- c-indium(III) oxide, indium-site copper, 6-fold O-coordinated In site, mean distance 2.19 Å, total magnetic moment 2 μB for q = 0 and 1 μB for q = -1, metastable configuration for q = 0: HSE06 charge-state transition level (0/-) referenced to the VBM 1.41 eV, charge-state transition level (0/-) under the CBM 1.20 eV
- thermal ALD of RuSi on Ru/Si-terminated CsCl-type RuSi(110) from RuCp2, then SiHCl3, then H2, doses: 10 Pa for 2 s then 100 Pa for 10 s then 100 Pa for 10 s, with 5 s purges: a mean-field microkinetic model on rev-vdW-DF2 (worse than guessing on published processes) (remark: this model missed its lab check; growth from the precursor alone may be false; the model has no sink for the precursor's carbon, so any that stays limits growth; some by-products' volatility is assumed; no growth of RuSi, with solid SiC favoured; that may be false, as this functional puts deposition too far uphill) net number of Ru atoms deposited per unit area per cycle at 200 °C 0.00 atoms/nm², net number of Si atoms deposited per unit area per cycle at 200 °C 0.00 atoms/nm²